Computed values

r2SCAN predicts that TiNbCuAl<sub>3</sub> (R3m, no. 160) has a density of electronic states g(E) within roughly 0.2 eV on either side of the Fermi level of 0.549 states/eV per atom.